Computed values

formula	system	method	remark	log10 of the uptake rate on Mo2N(001) over that on HfO2 (250 °C)	log10 of the uptake rate on Mo2N(001) over that on HfO2 (400 °C)	log10 of the uptake rate on Mo2N(001) over that on HfO2 (550 °C)
bare β-Mo2N(001) versus amorphous HfO2 with 6.7 OH per nm²	initial uptake of MoO2Cl2 with no inhibitor, precursor supplied at 10 Pa	transition-state theory on rev-vdW-DF2//r2SCAN+rVV10 (no better than guessing on published processes)	this method missed its lab check on sticking probabilities; first steps on ideal surfaces, not a film's selectivity; one patch of a glass that a learned potential made; the slab has a lower form; this approach missed its lab check on selectivity; uptake on Mo2N(001) may be too high	0.0	0.1	0.4